monoclinic Al₄O₁₅Sr₆Y₂ in C2 / r2SCAN with HSE06 band edges / n-type doping limit (E_CBM − E_F): 0.44 eV
triclinic K₂Zn(H₂P₂O₇)₂·2H₂O in P-1 / r2SCAN with HSE06 band edges (remark: only lower bounds) / n-type doping limit (E_CBM − E_F): 3.05 eV
calcite-type InBO3 in R-3c / r2SCAN with HSE06 band edges / n-type doping limit (E_CBM − E_F): -0.68 eV
HfV2O7 in Pa-3 / r2SCAN with HSE06 band edges (remark: only lower bounds) / n-type doping limit (E_CBM − E_F): 0.10 eV
monoclinic BaF₂O₅TeW in P2₁/c / r2SCAN with HSE06 band edges / n-type doping limit (E_CBM − E_F): 1.11 eV
orthorhombic MgO₄Se in Pnma / r2SCAN with HSE06 band edges (remark: only lower bounds) / n-type doping limit (E_CBM − E_F): 1.30 eV
rhombohedral Cl₆LiNb in R-3 / r2SCAN+rVV10 with HSE06 band edges (remark: The perfect crystal gains by a distortion that a defect or a carrier set off in another calculation, so it is probably unstable at 0 K, and these numbers are for the undistorted form) / n-type doping limit (E_CBM − E_F): 0.60 eV
orthorhombic Ba₂S₄Ti in Pnma / r2SCAN+rVV10 with HSE06 band edges / n-type doping limit (E_CBM − E_F): 0.32 eV
orthorhombic BeKO₄P in Pna2₁ / r2SCAN with HSE06 band edges (remark: only lower bounds) / n-type doping limit (E_CBM − E_F): 1.63 eV
orthorhombic CaP₂Sr₂ in Ibam / r2SCAN+rVV10 with HSE06 band edges / n-type doping limit (E_CBM − E_F): 0.06 eV
CdSO4·H2O in P21/c / r2SCAN with HSE06 band edges (remark: only lower bounds) / n-type doping limit (E_CBM − E_F): 1.44 eV
triclinic Cs₃LiO₁₆Ti₇ in P1 / r2SCAN with HSE06 band edges (remark: only lower bounds) / n-type doping limit (E_CBM − E_F): 0.00 eV